DFT results

Q: What does LDA (VWN) give for Ag2Rh2Pt5 (space group Imm2, No. 44) (remark: doubtful: it includes the strain energy of another functional's geometry)?
A: The ΔE_mix vs. I4/mmm Rh4Pt5 and I4/mmm Ag4Pt5 is 79.43 meV/atom.